Computed values

When a Li–vacancy defect pair (Li_Be–Vac_O) in wurtzite beryllium oxide (charge -1, atom: Be with 3 O at 1.66 to 1.69 Å, 1.6 Å from the defect) is calculated with PBEsol ΔSCF on r²SCAN geometries (remark: such values missed their lab check, which had only other elements), the ΔBE(Be 1s) vs. defect-free bulk is -1.21 eV.
When a Be–Sn defect pair (Be_Ga–Sn_Ga) in wurtzite gallium nitride (charge 0, atom: Be with 4 N at 1.79 to 1.86 Å, part of the defect) is calculated with r²SCAN ΔSCF (remark: such values missed their lab check, which had only other elements), the Be 1s core-level binding energy shift relative to substitutional Be on the Ga site in charge state -1 is 0.45 eV.
When a Be–O defect pair (Be_Ga–O_As) in ZB gallium arsenide (charge 0, atom: Be with 3 As at 2.21 Å, part of the defect) is calculated with HSE06 ΔSCF on r²SCAN geometries (remark: such values missed their lab check, which had only other elements; one k-point can split like atoms by about 0.3 eV), the Be 1s core-level binding energy shift relative to substitutional Be on the Ga site in charge state -1 is 0.77 eV.